Crystal	Symmetry	Case	Theory	Remark	Net magnetic moment [μB per atom]	lab value
TaVIr2O8	Immm, no. 71	+1% (001) biaxial strain	HISS	-	0.0	-
Ru7Al2	P-3m1, no. 164	at the lattice parameters of Fe7Al2	r2SCAN	-	0.2	-
KCoO2	P4/nmm, no. 129	+1% (001) biaxial strain	HSE06	not the ground state	1.0	-
L12-ordered AuNi3	-	at the lattice parameters of AuCu3	MS-B86bl	-	0.6	unstrained Ni0.75Au0.25 (alloy, Fm-3m): saturation moment per atom = 0.32 μB (quenched solid solution, from saturation magnetisation extrapolated to 0 K)
iron(III) niobate	Cmmm, no. 65	-	r2SCAN+SOC	not the ground state	0.8	-
LiLu2RuO6	P2_1/c, no. 14	-1.6% uniaxial strain parallel to [010]	HISS	-	0.3	-
Cs2NiF5	P4/mmm	-1.2% uniaxial strain along [001]	r2SCAN+rVV10	-	0.0	-
CuC2N2S2	P-1	-	HSE06+D3(BJ)	not the ground state	0.1	-